TaTiN2 [Pmc2_1] was studied in DFT-PBEsol, where its cell volume per atom equals 12.3 Å^3/atom.
RbLiCd3O4 [Cm] (under uniaxial strain of +1% in the [010] direction) was studied in MACE-MPA-0 (machine-learned potential), where its cell volume per atom equals 16.5 Å^3/atom.